DFT results

Formula	Space group	System	Method	Remark	Result
Cl2 Cs3 O1 Rb1	Immm	-	DFT-LDA	-	volume 34.6 Å³ per atom
Nb1 Si1	P6₃/mmc	-	DFT-LDA	doubtful: it includes the strain energy of another functional's geometry	energy relative to the Cmmm structure -14.10 meV/atom
Br6 Li2 Sn1	P3̄1m	-	MACE-MPA-0+D3(BJ) (machine-learned potential)	-	elastic constant C44 4.19 GPa; Poisson's ratio (Hill average) 0.265
Pt5 S3 Se6 Te1	P3m1	ε_biax = +2.25% in the (0001) plane	v2-sregTM	-	calculated band gap 0.00 eV